{"formula": "β-Si3N4(0001) with 6.0 OH and 6.0 NH per nm²", "case": "reaction O-H* + Hf(MeCp)2Me2 → O-Hf(MeCp)Me2* + MeCpH (Hf(MeCp)2Me2 = dimethylbis(methylcyclopentadienyl)hafnium), 1.50 nm² cell", "xc": "HSE06-D3(BJ)//r2SCAN+rVV10", "remark": "not checked against measurements; the slab has a lower form", "reaction energy to the adsorbed products, relative to the separated reactants [eV]": -1.06, "overall reaction energy, separated reactants to separated products [eV]": -0.52, "energy cost of desorbing the volatile by-product [eV]": 0.54}
{"formula": "the reaction Ir(acac)(CO)* → Ir(CO)* + acac* on Ir(111)", "case": "acac: acetylacetonate", "xc": "RPBE//rev-vdW-DF2", "remark": "this method puts whole depositions too far uphill", "energy change of the surface reaction, each species adsorbed on its own [eV]": 0.86}
{"formula": "a 5-layer stack of GaS in AbbA BccB AbbA BccB AbbA stacking", "case": "sites lettered from the bottom, anions in capitals", "xc": "rev-vdW-DF2 with spin-orbit coupling", "remark": "not checked against measurements", "CBM at Γ vs. vacuum (top surface) [eV]": -4.181, "layer-projected weight of the conduction band minimum (CBM) on layer 1 from the bottom [%]": 14, "layer-projected weight of the conduction band minimum (CBM) on layer 2 from the bottom [%]": 23, "layer-projected weight of the conduction band minimum (CBM) on layer 3 from the bottom [%]": 27, "layer-projected weight of the conduction band minimum (CBM) on layer 4 from the bottom [%]": 23, "layer-projected weight of the conduction band minimum (CBM) on layer 5 from the bottom [%]": 14}
{"formula": "Mo3 Si1", "sg": "Pm-3n", "case": "hydrogen in an interstitial position", "xc": "r2SCAN", "point-defect relaxation volume from a 216-site supercell calculation [Å^3]": 3.7, "d_min(defect–Mo) [Å]": 1.80, "QTAIM charge of the H defect atom [e]": -0.52}
{"formula": "cubic diamond (C)", "case": "substitutional tin, neutral", "xc": "r2SCAN", "distance of the tin atom from its nominal lattice position [Å]": 0.00}
{"formula": "InP (F-43m) with Bi on 6.25% of the P sites (1.2×10²¹ cm⁻³)", "case": "periodic array of neutral dopants, at the undoped r2SCAN+rVV10 lattice, no spin-orbit coupling", "xc": "LAK on r2SCAN geometries", "remark": "not checked against measurements", "EV(doped) − EV(undoped) with the host cores aligned [eV]": 0.237, "Bloch spectral weight of the VB edge [%]": 81, "projection of the VBM state onto Bi [%]": 16, "energy shift of the bottom of the conduction band on doping, with the cores of the host atoms lined up [eV]": 0.012, "fraction of spectral weight preserved at the conduction band edge [%]": 92, "CBM weight on Bi [%]": 1.7}
{"formula": "H₂S-covered zinc-blende ZnS(110) (one molecule per topmost Zn, degree of dissociation into SH and H equal to 1/3)", "case": "band of the wag of SH2 bonded to Zn (mixed with the bend of SH bonded to Zn; rock of SH2 bonded to Zn; the higher in wavenumber of 2 such; one mode per cell), 1.2 nm² cell", "xc": "PBEsol", "remark": "not checked against measurements; rough, from few k-points", "per-cell infrared absorption intensity summed over x and y in the surface plane [km/mol]": 17}
{"formula": "clean TiN(100)", "case": "(2,4-dimethylpentadienyl)(ethylcyclopentadienyl)ruthenium adsorbed on a full inhibitor layer of acetylacetone (enol) (bound by Hacac → C5H7O2* + ½ H2; 3.4 per nm²), less one molecule per cell,, 1.78 nm² cell", "xc": "transition-state theory on optB88-vdW//r2SCAN+rVV10", "remark": "not checked against measurements; its electronic state is in doubt; with estimated vibrations", "log10 of the molecular desorption rate constant in s⁻¹ at 150 °C": 11.1, "log10 of the molecular desorption rate constant in s⁻¹ at 250 °C": 12.6}
{"formula": "cyclo[CH(CH(CH3)2)CH2CH2CH(CH3)CH2CH2] adsorbed on Ru(10-15)", "xc": "rev-vdW-DF2", "change in zero-point vibrational energy (ZPVE) upon adsorption [eV]": -0.12, "adsorbate net charge from Bader charge analysis [e]": -0.02, "adsorption-induced work function change at a coverage of one adsorbate per 1.69 nm² [eV]": -0.72, "largest harmonic frequency of the adsorbed species [cm^-1]": 3023}
{"formula": "zincblende GaAs", "case": "fluorine-on-arsenic substitution, in its lowest form at each charge", "xc": "HSE06", "V_rel (q = +2, EF = VBM) [Å^3]": 9.4, "relaxation volume ΔV_rel of the +2 charge state, Fermi energy at the conduction band edge [Å^3]": 47.2, "min. slope of formation energy vs. (001) biaxial tensile strain across orientational variants of the defect, q = +2, EF = VBM [meV/%]": -70, "upper bound over defect orientations of the formation energy change per unit tensile biaxial strain in the (001) plane, charge +2, Fermi level at VBM [meV/%]": -5, "rate of change of the formation energy with uniaxial-stress tensile strain along [110], q = +2, Fermi energy at the valence band edge, lowest value over orientations [meV/%]": -47, "upper limit over orientations of the formation energy vs. tensile strain slope, uniaxial stress along [110], charge +2, Fermi energy at the valence band edge [meV/%]": 41}
{"formula": "gas-phase reaction vtms → Si(CH3)3 + CH2CH", "case": "vtms: vinyltrimethylsilane, SiC5H12", "xc": "a collision-limit estimate on ωB97M(2)//PBE0-D3(BJ) with Lindemann falloff", "remark": "not checked against measurements", "log10(k_max / s⁻¹) at 300 °C in 100 Pa N₂, with k_max an upper bound on the rate constant": -19.6}
{"formula": "gas-phase dissociation SiCl3(StBu)⁻ (in loosely held pieces) → SiCl2(StBu)⁻ + Cl", "xc": "ωB97M-V//ωB97X-D3(BJ)", "remark": "not checked against measurements", "D(0 K) [eV]": 3.12}
{"formula": "gaseous MoCl(OMe)", "case": "name: chloro(methoxo)molybdenum", "xc": "ωB97X-D3(BJ)", "Hirshfeld charge of the molybdenum atom [e]": 0.50, "Hirshfeld charge of the chlorine atom [e]": -0.30, "Hirshfeld charge of the OMe group [e]": -0.20, "Hirshfeld Nα − Nβ for the Mo atom": 3.74, "Hirshfeld Nα − Nβ for the Cl atom": 0.13, "Hirshfeld spin population on the methoxy ligand": 0.13}
{"formula": "Hf₀.₅Zr₀.₅O₂ (polar orthorhombic Pca2₁) doped with Ca on 6.25% of the cation sublattice and charge-balanced by vacancies on 3.12% of O sites", "case": "(111) film at +2% biaxial strain, one quasi-random Hf15Zr15Ca2O62 cell, single domain, axis 1 the long one and 3 along the polarization as counted from fluorite", "xc": "r2SCAN+rVV10", "remark": "not checked against measurements", "stiffness matrix element C44 [GPa]": 73, "stiffness matrix element C55 [GPa]": 57, "stiffness matrix element C66 [GPa]": 86}
{"formula": "gaseous SF", "case": "name: sulfur monofluoride", "xc": "ωB97M-V//ωB97X-D3(BJ)", "remark": "not checked against measurements", "vertical ionization potential [eV]": 10.29, "vertical electron affinity [eV]": 2.05, "vertical detachment energy of the anion [eV]": 2.41}
{"formula": "clean (0001) face of Al₂O₃ in the alpha phase", "case": "C atom (bonded to 3 H and Al, and to Al of the surface; one of 2 alike) of intact adsorbed AlMe2(OiPr), coverage 0.73 per nm²", "xc": "HSE06 ΔSCF on r2SCAN+rVV10 geometries", "remark": "its lab check passed, but had no case like this; at best metastable, as a reacted form is lower", "C 1s core-level binding energy (CLBE, from the surface's pre-adsorption vacuum level, aligned to one measured peak) [eV]": 289.53}
{"formula": "gas-phase dissociation ZnEt(vinyl)⁻ → ZnEt + C2H3⁻", "xc": "ωB97M-V//ωB97X-D3(BJ)", "remark": "not checked against measurements; the ion is at best metastable", "D(0 K) [eV]": 2.30}
{"formula": "unpassivated (010)-oriented NiSi (Pnma axes, with b the smallest lattice constant)", "case": "reaction [C4H9S]* + HfCl4 → Cl* + [C4H9S]HfCl3 at a full inhibitor layer of butanethiol (bound by BuSH → C4H9S* + H*; 4.4 per nm²), less one molecule per cell,, 1.13 nm² cell, gas at 10 Pa", "xc": "transition-state theory on rev-vdW-DF2//r2SCAN+rVV10", "remark": "not checked against measurements; from a constrained structure, not a true saddle; the reference layer relaxed to a lower form; the separated products may be too high; the slab has a lower form; with estimated vibrations", "base-10 logarithm of the per-site net rate in s⁻¹ at 150 °C, assuming no competing reactions": -5.6, "base-10 logarithm of the per-site net rate in s⁻¹ at 250 °C, assuming no competing reactions": -3.3, "base-10 logarithm of the per-site net rate in s⁻¹ at 350 °C, assuming no competing reactions": -1.8}
{"formula": "monoclinic HfO₂", "sg": "P2₁/c", "case": "arsenic-on-hafnium substitution, charge -1", "xc": "PBEsol", "As–O distance (7th nearest O atom) [Å]": 2.61, "As–O stretching force constant for the 7th nearest O atom [eV/Å²]": -0.9}
{"formula": "S-doped Σ17(530)[001] symmetric tilt grain boundary in bcc Mo", "case": "interstitial, 1.15 solute atoms per nm²", "xc": "LAK + Landauer transport", "remark": "the same calculation in r2SCAN missed its lab check on pure metals' clean boundaries; may not be converged", "excess specific resistance relative to the clean boundary [fΩ m²]": -0.035, "Sharvin-corrected specific resistance [fΩ m²]": 0.902, "average electron reflection coefficient [%]": 51.0, "Landauer–Büttiker conductance per unit area [×10¹⁵ S/m²]": 0.5660}
{"formula": "amorphous In-Ga-Zn oxide (In:Ga:Zn = 3:1:2)", "case": "In atom (with a share of the trapped electrons; neighbours O at 2.07, 2.13, 2.27 and 2.34 Å; nearest metal In at 2.97 Å; 1.72 Å from the defect) at an O vacancy (charge 0; the missing O was bonded to 4 In; nearest metals In at 1.7 Å, In at 2.1 Å, In at 2.2 Å, In at 2.4 Å and Ga at 3.4 Å)", "xc": "LAK on r2SCAN geometries", "remark": "such values missed their lab check, which had only other elements; a learned potential made the glass; includes a lasting rearrangement of the glass; the sign means little, as η is near 1", "¹¹⁵In nuclear quadrupole coupling constant (C_Q) [MHz]": -308, "ηQ": 0.88}
{"formula": "InAs (space group F-43m) doped with 5.6×10²⁰ cm⁻³ Ge occupying 3.12% of the As sublattice", "case": "periodic array of neutral dopants, at the undoped r2SCAN+rVV10 lattice", "xc": "r2SCAN", "remark": "not checked against measurements", "mean normal strain (εxx + εyy + εzz)/3 on freeing the cell [%]": 0.017, "dopant lattice expansion coefficient β = (Δa/a)/N [Å^3]": 0.30, "calculated energy gap change attributable purely to doping-induced lattice strain [eV]": -0.003}
{"formula": "Al7 N8 Sc1", "sg": "Cm", "case": "barium-on-scandium substitution, an ordered alloy", "xc": "HSE06", "remark": "not checked against measurements", "full width at half maximum of the emission band at 300 K for electron capture at charge 0 [eV]": 0.61}
{"formula": "zincblende InP", "sg": "F-43m", "case": "iridium-on-indium substitution, net spin 1 μB at charge +1 and 2 μB at charge 0", "xc": "DD-r2SCAN + one-dimensional multiphonon theory with HSE06 coupling", "remark": "the spin is unsure; from an extrapolated curve; other routes probably dominate; such values missed their lab check badly, and real capture can be far faster", "hole trapping cross-section at 300 K, direct multiphonon mechanism, trap charge 0 before capture [cm²]": 1.6e-20}
{"formula": "the gas-phase reaction CoCl2(tmeda) → CoCl(tmeda) + Cl", "case": "tmeda: tetramethylethylenediamine", "xc": "CCSD(T)//PBE0-D3(BJ)", "remark": "the program warned about an electronic state", "BDE at 298 K [kJ mol⁻¹]": 418.7}
{"formula": "Mg_Si defect 0.6 Å beneath the Ni-terminated (100) surface of δ-Ni₂Si", "case": "axes b < a < c", "xc": "BEEF-vdW on rescaled rev-vdW-DF2 geometries", "remark": "the same calculation in rev-vdW-DF2 missed its lab check on pure metals; the clean slab may be magnetic", "energy to replace one silicon atom with magnesium using the elemental solids as reservoirs [eV]": 1.26}
{"formula": "*CH₃C(O)N → *CH₃CN + *O over Cu(111)", "xc": "harmonic transition-state theory on RPBE//rev-vdW-DF2", "log10 of the forward rate constant in s⁻¹ at 200 °C": 1.4, "log10 of the forward rate constant in s⁻¹ at 300 °C": 3.4, "log10 of the forward rate constant in s⁻¹ at 400 °C": 4.9, "log10 of the reverse reaction rate per site in s⁻¹ at unit coverages and 300 °C": 8.2}
{"formula": "Pd1 Si1", "sg": "Pnma", "case": "Si_Pd-V_Pd pair", "xc": "PBEsol + transition-state theory with r2SCAN vibrations", "remark": "the same calculation in r2SCAN missed its lab check on diffusion in compounds; a lower path may exist", "base-10 logarithm of the c-axis defect diffusivity in cm²/s at 300 °C": -20.8}
{"formula": "the reaction Al(CH3CH(CH2)CH3)3Br* → Al(CH3CH(CH2)CH3)2Br* + CH3CH(CH2)CH3* on Al-terminated γ-TiAl(110)", "xc": "rev-vdW-DF2", "remark": "this method puts whole depositions too far uphill", "energy change of the surface reaction, each species adsorbed on its own [eV]": -0.32}
{"formula": "OSG (SiCOH) with two methyl groups per three Si atoms (modeled as Si₂₇C₁₈O₄₅H₅₄)", "case": "one NH3 molecule, at one cell's bottleneck, centred 1.89 Å from the nearest atom of the undisturbed glass, closest contact H to H 1.87 Å", "xc": "r2SCAN+rVV10", "remark": "not checked against measurements; the glass is a bond-switching model; a lower path may be missing", "overall permeation barrier along the optimal minimum-energy path (MEP) through the glass, referenced to the isolated gas species [eV]": 0.39, "diffusion barrier (highest point on the lowest-barrier path through the glass, relative to the lowest-energy site) [eV]": 0.78, "zero-point energy correction to the permeation barrier [eV]": 0.09}
{"formula": "monoclinic HfO2(001) on amorphous SiO2", "case": "Hf atom (bonded to 6 O at 2.07 to 2.33 Å; 2.0 Å from the defect's centre; 1.4 Å into the monoclinic HfO2 from the interface) at an O vacancy (charge 0; 1.5 Å into the monoclinic HfO2 from the interface) in a stack", "xc": "PBEsol ΔSCF on HSE06 geometries", "remark": "atoms' shifts narrowly missed their lab check; one small model of the interface; the frozen core made Hf's shifts 21% too large in test molecules", "defect-induced shift in the Hf 4f binding energy of the same atom [eV]": -0.36, "initial-state term of ΔEB(Hf 4f) relative to the same atom in the defect-free model [eV]": 0.14, "final-state (screening) contribution to the Hf 4f binding energy shift relative to the same atom in the defect-free structure [eV]": -0.50}
{"formula": "H_i near the interface of Al₀.₂₅Ga₀.₇₅N grown pseudomorphically on GaN(0001)", "case": "2.7 Å into the GaN from interface 1, the Ga face, (0001), of GaN against Al0.25Ga0.75N, bonded to 1 N at charge +1, bonded to 3 Ga at charge -1", "xc": "HSE06", "remark": "one site in one model; shallow levels aren't counted; its depth differs with its charge", "equilibrium charge state with EF = E_VBM of GaN [e]": 1, "q(EF = E_CBM), GaN [e]": -1}